{"formula": "MgHf3N4", "sg": "Pm-3m", "xc": "WC", "density of states within about 0.2 eV of the Fermi energy [states/eV per atom]": 0.149}
{"formula": "TaNb2Au6", "sg": "R-3m, No. 166", "xc": "optB88-vdW", "density of states within about 0.2 eV of the Fermi energy [states/eV per atom]": 0.315}